DFT results

Q: What does r2SCAN give for the (001) surface of CoPdP (P4/nmm) (no spin)?
A: The workfunction is 4.0 eV.

Q: What does r2SCAN give for the (100) face of tetragonal zirconium niobium carbide (ZrNbC2) (I41/amd, tetragonal)?
A: The workfunction is 3.3 eV.

Task: estimate the r2SCAN result for the (110) face of cubic YPt2Sn intermetallic (Fm-3m, cubic).
Answer: workfunction 3.5 eV

Task: estimate the r2SCAN result for the (211) surface of CsCl-type LaZn (Pm-3m).
Answer: workfunction 3.1 eV